DFT results

| Compound | Case | Theory | Remark | ΔBE(Hf 4f7/2) vs. the substrate peak [eV] | Hf 4f7/2 CLS in the initial-state approximation, relative to the substrate peak [eV] | Core-hole screening contribution to the Hf 4f7/2 BE shift relative to the substrate signal [eV] |
|---|---|---|---|---|---|---|
| hydroxylated monoclinic HfO2(-111), with 2.3 terminal OH and 2.3 bridging OH per nm² | surface Hf atom (bonded to 6 O, and to I of the adsorbate; 1.6 Å below the adsorbate-free surface's top heavy atom; one of 3 alike) beside intact adsorbed TiI4, coverage 0.76 per nm² | r2SCAN ΔSCF on r2SCAN+rVV10 geometries | its lab check passed, but had no case like this; a bond of the surface opens; less sure for a transition metal in a compound | 0.15 | 0.15 | 0.00 |